Computed values

We ran DFT-PBEsol on Ag2Al2S3Te [C2] and found that its mean electronic relative permittivity is 6.972 and its long-wavelength refractive index (mean over directions) is 2.640. We ran HSE03 on a (100) slab of paratellurite (O<sub>2</sub>Te) (7.3 Å slab) and found that its electron affinity is 2.42 eV. When HfZr3O8 [P422] is calculated with DFT-PBEsol, the volume is 11.0 Å³/atom. When a (100) slab of tetragonal Mn<sub>3</sub>Ni intermetallic [I4/mmm, #139] (3.5 Å slab) is calculated with hybrid DFT (HSE06) (remark: doubtful), the density of states within about 0.2 eV of the Fermi level is 0.316 states/eV per atom and the spin polarisation near the Fermi level is -10.30 %. When orthorhombic Cu<sub>2</sub>F<sub>4</sub>O<sub>4</sub>Pb<sub>3</sub>Sr [Amm2, #38] is calculated with SevenNet-l3i5 (machine-learned potential), the bulk modulus is 68 GPa. When Nb replacing Cu in β-CCuNS [P6<sub>3</sub>mc, #186] (site fraction 1/8) is calculated with r²SCAN+D3(BJ), the substitution energy is 2.47 eV. When tetragonal CuOSeY [P4/nmm, #129] is calculated with DFT (LDA), the hole mass (harmonic mean over directions) is 0.511 m_e. When neutral antisite Al on the Co sublattice in tetragonal AlCo<sub>2</sub>GaMn<sub>2</sub>Ti<sub>2</sub> [P-4m2, #115] (32-site supercell) is calculated with TM, the density of states within about 0.4 eV of the Fermi level is 0.808 states/eV per atom, the spin polarisation near the Fermi level is -50.92 %, the net spin moment of the cell is 7.496 μB and the largest spin moment on one atom is 1.725 μB.